When a C atom (bonded to 2 H, C and Al; one of 3 alike) of intact adsorbed AlEt3 on amorphous HfO$_2$ bearing 6.7 OH groups per square nanometer (coverage 0.84 per nm²) is calculated with PBEsol ΔSCF on r²SCAN+rVV10 geometries (remark: not checked against measurements; one small patch, and a learned potential made the glass), the ΔBE(C 1s) vs. C bonded to 2 H, C and Al in AlEt3(g) is -1.92 eV.

When a single Cu adatom at a B step (with a triangular microfacet), with Co in every second site of its edge, of Cu(111) is calculated with transition-state theory on r²SCAN+rVV10 with PBEsol's prefactor (remark: this method missed its lab check on barriers; the added element's arrangement is assumed), the step-down hop rate per path at 25 °C is 20000 s⁻¹, the step-down hop rate per path at 100 °C is 800000 s⁻¹, the step-down hop rate per path at 250 °C is 5.5e+07 s⁻¹ and the step-down hop rate per path at 400 °C is 5.7e+08 s⁻¹.

When an O atom (bonded to 2 In and 1 Ga; 3.77 Å from the defect) at interstitial H (charge -1; as H on metal; nearest metals Ga at 1.6 Å, Ga at 2.5 Å, In at 2.7 Å, Ga at 3.2 Å and Ga at 3.8 Å) in underdense amorphous InGaZnO$_4$ of density 5.24 g/cm³ is calculated with r2SCAN (remark: not checked against measurements; a learned potential made the glass; usually not the lowest form at this charge; without the cell's charged background, about 0.2 eV higher per unit of positive charge; with the core hole its sign may differ), the initial-state O 1s core-level binding energy shift relative to the O average in the defect-free film is -0.39 eV and the initial-state O 1s core-level binding energy shift relative to the same atom in the defect-free structure is 0.02 eV.

We ran r2SCAN on a free-standing 0.44 nm thick (111) film of Rh [#225] (2 atomic layers) (remark: the relaxation wasn't fully converged; magnetic here, unlike the bulk, perhaps spuriously; its moments are unsure; another spin state competes) and found that its maximum magnetic moment per atomic site is 0.06 μB and its net magnetic moment per 2-atom cell (sum of atomic moments) is 0.12 μB.

When the etch step (*Si)3Si• + SF4(g) → (*Si)3SiF + SF3(g) (the dangling bond taking F from SF4) on Si(111) terminated with one F per outermost Si atom (1.15 nm² cell) is calculated with transition-state theory on rev-vdW-DF2//r²SCAN+rVV10 (remark: r2SCAN+rVV10 missed its lab check on barriers; semilocal DFT tends to lower or remove radicals' barriers), the base-10 logarithm of the forward rate per unoccupied site in s⁻¹, from the gas at 1 Torr, 250 °C is 4.0 and the base-10 logarithm of the forward rate per unoccupied site in s⁻¹, from the gas at 1 Torr, 600 °C is 3.4.

We ran CCSD(T)//ωB97X-D3(BJ) on gaseous RuF5 (name: ruthenium pentafluoride) (remark: not checked against measurements; a large triples correction; a ground state's spin is unsure) and found that its negative-ion vertical detachment energy is 5.47 eV.

When vacancy-mediated Cu diffusion in VN [#187] (on V's site, paired with a vacancy of V, rich limits set by the pure elements or spontaneous vacancies, ignoring other compounds) is calculated with optB86b-vdW on r²SCAN geometries (remark: the same calculation in r2SCAN missed its lab check; a structure wasn't relaxed in its final electronic state; diffusion in real samples may be far faster), the activation energy for diffusion including vacancy formation in the vanadium-rich limit is 6.71 eV and the activation energy for diffusion including vacancy formation in the nitrogen-rich limit is 3.97 eV.

When a slab model of the orthorhombic Pca21 ZrO$_2$ (101) surface (free-standing, 8 cation layers) (polar axis c, 1×2 cell, with 1 × (O²⁻ added on the positive face and O²⁻ taken off on the negative face) per 74 Å² cell) is calculated with r²SCAN+rVV10 (remark: not checked against measurements), the average bond length in cation layer 7 from the positive polar surface is 2.131 Å and the average bond length in cation layer 8 from the positive polar surface is 2.075 Å.

When defect complex of an oxygen vacancy and an added hydrogen atom near the a-SiO$_2$/a-InGaZnO$_4$ heterointerface (model 2) (1.3 Å into the amorphous InGaZnO4 from interface 2) is calculated with HSE06 (remark: one site in one model; shallow levels aren't counted; the passivant doesn't stay bonded at the defect; its depth differs with its charge), the stable charge q between the valence and conduction band edges of a-InGaZnO$_4$ is 3 e.

We ran optB88-vdW//r²SCAN+rVV10 on the reaction N-H* + Ru(cymene)(chd) → N-Ru(cymene)(chd·H)* (Ru(cymene)(chd) = (1,3-cyclohexadiene)(p-cymene)ruthenium) at a full inhibitor layer of acetylacetone (enol) (bound by Hacac + NH2* → C5H7O2* + NH3; 3.4 per nm²), less one molecule per cell, on a-Si$_3$N$_4$ slab terminated by NH$_2$ (4.3 nm⁻²) and NH (4.3 nm⁻²) (1.16 nm² cell) (remark: not checked against measurements; a higher saddle may lie on the way; a spectator ligand has slipped on or left its metal; crowded by its periodic images; from a constrained structure, not a true saddle; its edge-sharing tetrahedra may be unusually reactive; one patch of a glass that a learned potential made; the slab has a lower form) and found that its activation energy from the adsorbed state is 4.78 eV.

We ran RPBE//rev-vdW-DF2 on the reaction SiH2OC(CH3)(CHC(CH3)(O))* → acac* + SiH2* on Mo(111) (acac: acetylacetonate) (remark: the barrier may be too low, as DFT didn't follow the whole path) and found that its activation energy (E$_a$) relative to the adsorbed reactant state is 0.29 eV.

We ran DD-PBE0 on HSE06 geometries on interstitial N in α-Al2O3 [R-3c] (charge 0, spin 1/2, about C1 symmetry, nucleus: Al with 6 O at 1.72 to 1.98 Å, 2.51 Å from the atom with the most spin) and found that its ²⁷Al C$_Q$ is -15.6 MHz and its N↑ − N↓ in the atom's Voronoi cell is 0.004 electrons.

When [Ga(H$_3$SiO$_4$)(H$_2$O)$_5$]²⁺ in aqueous solution (octahedral, singlet, ligand bound by 1 O, protonated at O ×3; ligand, in any protonation state: silicate) is calculated with ωB97M-V/SMD//B3LYP-D4 with no outer waters, the q$_{IAO}$(Ga) is 1.38 e, the IAO charge on the H$_3$SiO$_4$ ligand is -0.47 e, the mean IAO charge of the aqua ligands is 0.22 e and the maximum hydrogen IAO charge is 0.454 e.

We ran rev-vdW-DF2//r²SCAN+rVV10 on the reaction Ru(EtCp)2 → C14H17Ru* + H* (by C-H scission; Ru(EtCp)2 = bis(ethylcyclopentadienyl)ruthenium) at a full inhibitor layer of acetic acid (bound by AcOH → C2H3O2* + ½ H2; 7.6 per nm²), less one molecule per cell, on clean Ru(0001) (1.57 nm² cell) (remark: not checked against measurements) and found that its apparent barrier (transition state vs. separated reactants) is 0.81 eV, its activation energy from the adsorbed state is 1.33 eV, its E$_{TS}$(inhibited) − E$_{TS}$(uninhibited), each at its best site is 2.64 eV and its energy of the adsorbed products relative to the separated reactants is 0.27 eV.

When paired Mg_Zn and V_O at the 180° DW on (21$\bar{3}$0) in wz-ZnO (an IDB* with a kink every 2½ cells, whose step moves those kinks, charge 0, defect at (0.333, 0.667, 0) and (0.333, 0.667, -0.5) of the non-polar parent's cell, one defect per 89 Å² of wall) is calculated with r²SCAN on r²SCAN+rVV10 geometries (remark: not checked against measurements), the E$_b$ (wall step through the defect, easier direction) is 0.135 eV, the activation energy for the domain wall to step through the defect (harder direction) is 0.380 eV, the maximum cumulative energy rise as the domain wall passes the defect, easier direction is 0.587 eV, the E$_a$ for domain-wall motion past the defect (overall, hard direction) is 1.045 eV and the energy barrier for moving the defect-free domain wall over the same wall area is 0.486 eV.

We ran PBEsol ΔSCF on r²SCAN+rVV10 geometries on a surface W atom (bonded to 3 N; 2.2 Å below the surface's top heavy atom; one of 16 alike) of bare tetragonal W2N(001), of the β-Mo2N type (remark: its lab check passed, but had no case like this; the surface is metastable, as it has a lower form) and found that its tungsten 4f7/2 core-electron binding energy shift (ΔCEBE) from the same level in the substrate is -0.20 eV.

We ran a collision-limit estimate on ωB97M(2)//PBE0-D3(BJ) on the gas-phase reaction ZnMe(NC4H8) → ZnMe + NC4H8 (NC4H8: pyrrolidino) (remark: not checked against measurements) and found that its upper-bound log10 k(p→∞) at 200 °C, with k in s⁻¹ is -14.5, its upper-bound log10 k(p→∞) at 300 °C, with k in s⁻¹ is -8.7 and its upper-bound log10 k(p→∞) at 400 °C, with k in s⁻¹ is -4.7.

We ran scalar-relativistic r²SCAN on a free pair of neutral argon and tantalum atoms (lowest electronic state found, head-on collision, by centre-of-mass energy) (remark: not checked against measurements) and found that its internuclear separation at closest approach for E = 300 eV is 0.833 Å, its internuclear separation at closest approach for E = 1000 eV is 0.595 Å and its internuclear separation at closest approach for E = 3000 eV is 0.4221 Å.

We ran PBEsol on BaGe [#63] (r2SCAN structure, axes c < a < b) and found that its ρ₀λ product along a (constant mean free path approximation) is 56.3 ×10⁻¹⁶ Ω m², its product of bulk resistivity and electron mean free path for current along b, with constant mean free path is 133 ×10⁻¹⁶ Ω m², its product of bulk resistivity and electron mean free path for current along c, with constant mean free path is 32.2 ×10⁻¹⁶ Ω m² and its ρλ product (constant mean free path, from the direction-averaged conductivity) is 53.2 ×10⁻¹⁶ Ω m².

We ran LAK on r²SCAN geometries on an O atom (neighbours Ga at 1.86 Å (which has 4 O), Ga at 1.91 Å (4 O), Ga at 2.03 Å (5 O); 3.89 Å from the defect) at interstitial H (charge -1; as H on metal; nearest metals Ga at 1.6 Å, Ga at 1.9 Å, Ga at 2.8 Å, Ga at 2.9 Å and Ga at 2.9 Å) in glassy Ga$_2$O$_3$ (remark: such values missed their lab check; a learned potential made the glass; usually not the lowest form at this charge) and found that its oxygen-17 quadrupolar coupling C_Q is 5.32 MHz and its EFG tensor asymmetry is 0.64.

When gaseous MoCp2(OH) (name: bis(cyclopentadienyl)(hydroxo)molybdenum) is calculated with ωB97M-V//ωB97X-D3(BJ), the ground-state spin multiplicity (2S + 1) is 2.

We ran ωB97X-D3(BJ) on the gas-phase oxidative-addition pathway from RuCl2(CO)2 + NH3 to RuH(NH2)Cl2(CO)2 and found that its entropy change from separated reactants to the transition state on the singlet potential energy surface at 298 K and 1 bar is -156.0 J/(mol K) and its ZPVE term in the enthalpy barrier for the singlet channel with respect to infinitely separated reactants is -0.2 kJ/mol.

We ran r2SCAN on charge-compensated Ca-doped HfO$_2$, space group Pbcn (No. 60), 3.12% cation-site doping, 1.56% of O sites vacant (clamped to the polar phase's (001) plane at -3% biaxial strain, in its own lowest orientation, one quasi-random Hf31CaO63 cell) (remark: not checked against measurements) and found that its shortest pseudocubic lattice parameter is 4.883 Å, its intermediate pseudocubic lattice constant is 5.093 Å and its longest pseudocubic lattice constant is 5.807 Å.

We ran RPBE on r²SCAN geometries on the neutral N vacancy in TiN [#225] (rich limits set by the pure elements or spontaneous vacancies, ignoring other compounds) (remark: not checked against measurements) and found that its defect formation energy (Ti-rich) is 0.00 eV and its defect formation energy (N-rich) is 1.76 eV.